First-principles data

compound; symmetry; method; result
monoclinic LiGd2OsO6; P2_1/c; r2SCAN shifted to the HSE06 gap; "refractive index n (λ → ∞) 2.23; electronic dielectric constant 4.99; refractive index at 589 nm 2.35; long-wavelength Δn 0.091; optical birefringence at 589 nm 0.139; direct optical absorption onset E_onset at 1 μm⁻¹ 2.67 eV"
tetragonal Sc2TaRh5B2; P4/mbm; r2SCAN meta-GGA; "bare intraband plasma frequency ħω_p 3.96 eV; smallest eigenvalue of the unscreened plasma frequency tensor 1.85 eV; lowest plasmon energy 15.46 eV; solar absorptance at zero transmittance 46 %; VLT (10 nm film) 24 %; hyperbolic window width 0.00 eV"
orthorhombic NiSbAs; Pmn2_1; r2SCAN meta-GGA; "second-order elastic constant C11 162 GPa; second-order elastic constant C12 103 GPa; second-order elastic constant C13 50.2 GPa; second-order elastic constant C22 147 GPa; second-order elastic constant C23 65.4 GPa; second-order elastic constant C33 234 GPa"
La2TiPd3Sb4; P-4m2; r2SCAN meta-GGA; "average partial charge on lanthanum by Bader partitioning 1.57 e; average partial charge on titanium by Bader partitioning 1.14 e; average partial charge on palladium by Bader partitioning -0.79 e; average partial charge on antimony by Bader partitioning -0.48 e"